Simulation summary

compound & space group & case & theory & surface energy [J/m2] \\
\hline
CuPS3 & P4_2/mnm, #136 & (112) facet & r²SCAN+rVV10 & 0.39 \\